Simulation summary

delta-gallium selenide in P6_3mc, #186 | r2SCAN+D3(BJ) | cell length a: 3.755 Å | unit-cell parameter c: 32.08 Å | ρ: 5.042 g/cc | average nearest-neighbor distance: 2.444 Å | average interlayer spacing: 8.021 Å [expt.: a = 3.755, c = 31.99 Å (δ, single crystal, X-ray diffraction); GaSe (hexagonal, layered): density = 5.03 g/cm³]